At the G0W0+BSE level, rhombohedral CsYIn2I6 (#146) shows a refractive index at 589 nm including excitonic effects of 2.184.

At the G0W0+BSE level, tetragonal BeMg3S4 (#121) shows a refractive index at 589 nm including excitonic effects of 2.151.